Calculated properties

Compound	Symmetry	System	Method	Remark	Result
polar orthorhombic HfO$_2$	Pca2$_1$	substitutional W on the Hf site	r²SCAN	the spin is unsure	unpaired electrons (charge +2) 0.0; unpaired electrons (charge +1) 1; unpaired electrons (charge 0) 2; unpaired electrons (charge -1) 3; unpaired electrons (charge -2) 2; unpaired electrons (charge -3) 1
diamond cubic Si	Fd$\bar{3}$m	Cr at a substitutional site	r²SCAN	-	unpaired electrons (charge 0) 2; unpaired electrons (charge -1) 3; local moment on the Cr atom (charge 0, in its PAW sphere) 2.57 μB; local moment on the Cr atom (charge -1, in its PAW sphere) 2.78 μB
cristobalite-like GeSe$_2$	I$\bar{4}$2d	substitutional Al on the Ge site	r2SCAN+rVV10	-	unpaired electrons (charge 0) 1; unpaired electrons (charge -1) 0.0
4H-SiC	P63mc	Ru on C's site, on the 2a site with 4 Si neighbours at a mean 1.89 Å	r²SCAN	the spin is unsure	unpaired electrons (charge +3) 1; unpaired electrons (charge +2) 2; unpaired electrons (charge +1) 1; unpaired electrons (charge 0) 0.0; unpaired electrons (charge -1) 1; unpaired electrons (charge -2) 0.0
h-BN	P6$_3$/mmc	Na in an interstitial position	r2SCAN+rVV10	a lower state may be missing	unpaired electrons (charge +1) 0.0; unpaired electrons (charge 0) 1
tetragonal ZrO$_2$	-	substitutional Ag on the Zr site	r²SCAN	the spin is unsure	unpaired electrons (charge +1) 0.0; unpaired electrons (charge 0) 1; unpaired electrons (charge -2) 1; unpaired electrons (charge -3) 0.0; local moment on the Ag atom (charge 0, in its PAW sphere) 0.28 μB; local moment on the Ag atom (charge -2, in its PAW sphere) 0.47 μB
wurtzite AlN	P63mc	C on Al's site	r²SCAN	-	unpaired electrons (charge +1) 0.0; unpaired electrons (charge 0) 1; unpaired electrons (charge -1) 0.0; local moment on the C atom (charge 0, in its PAW sphere) 0.44 μB
CuAu-ordered GaAlAs$_2$	-	substitutional Zr on the Al site, an ordered alloy	r²SCAN	-	unpaired electrons (charge +1) 0.0; unpaired electrons (charge 0) 1; local moment on the Zr atom (charge 0, in its PAW sphere) 0.52 μB